First-principles data

DFT (PBEsol) run on BaCaZr2O6 (P4/mmm) finished: calculated band gap = 3.19 eV
DFT (PBE) run on MnCoNi2 (Pmmm), -3% uniaxial strain along [001] finished: calculated band gap = 0.00 eV
r2SCAN meta-GGA run on Nb2GeSn (P-6m2) finished: calculated band gap = 0.00 eV
HSEsol run on HfSi2O6 (C222) finished: calculated band gap = 6.61 eV